First-principles data

According to r²SCAN+D3(BJ), AlSb in R3̄m has a density of states within about 0.2 eV of the Fermi level of 0.426 states/eV per atom and a mean Fermi velocity of 11.06 10⁵ m/s.
According to PBE+D3(BJ), a 2D sheet of 2H-S₂Ta (1 layer) has a density of states within about 0.2 eV of the Fermi level of 0.745 states/eV per atom.
According to vdW-DF-C09, a (100) film of PdNi (about 13 Å thick ({111} on the underlying cubic axes), with Au for the outermost Pd) has a density of states within about 0.2 eV of the Fermi level of 1.468 states/eV per atom, a spin polarisation near the Fermi level of -75.38 % and a largest spin moment on one atom of 0.793 μB.
According to PBE, the (110) surface of FePt2Ni in P4/mmm (7.7 Å film) has a density of states within about 0.2 eV of the Fermi level of 1.327 states/eV per atom, a spin polarisation near the Fermi level of -47.91 % and a largest spin moment on one atom of 3.169 μB.
According to r²SCAN, a (010) slab of C₅Mo₄W in Amm2 (21.7 Å film) has a density of states within about 0.2 eV of the Fermi level of 0.278 states/eV per atom.
At the r²SCAN level, HfO₆Ta₂ in P3̄m1 shows a density of states within about 0.2 eV of the Fermi level of 0.317 states/eV per atom.
According to PBEsol, a (110) slab of Heusler Ag₂LiSn in Fm3̄m (4.6 Å film) has a density of states within about 0.2 eV of the Fermi level of 0.343 states/eV per atom.
According to PBE, a (100) slab of AuZr₂ in I4/mmm (6.6 Å film) has a density of states within about 0.2 eV of the Fermi level of 1.240 states/eV per atom.
At the PBEsol level, a (010) slab of Si₂TiZr in Pmc2₁ (15.5 Å film) shows a density of states within about 0.2 eV of the Fermi level of 0.635 states/eV per atom.
At the PBEsol level, a (112̄0) slab of CdMnSSe in R3m (7.6 Å film) (remark: not the ground state) shows a density of states within about 0.2 eV of the Fermi level of 0.188 states/eV per atom, a spin polarisation near the Fermi level of -3.18 % and a largest spin moment on one atom of 4.122 μB.
According to PBEsol, Nb2W2Mo in C2/m has a density of states within about 0.2 eV of the Fermi level of 0.498 states/eV per atom.
According to PBEsol, a (010) slab of CoNi₂Pt₂ in Imm2 (7.2 Å film) has a density of states within about 0.2 eV of the Fermi level of 1.341 states/eV per atom, a spin polarisation near the Fermi level of -66.59 % and a largest spin moment on one atom of 2.021 μB.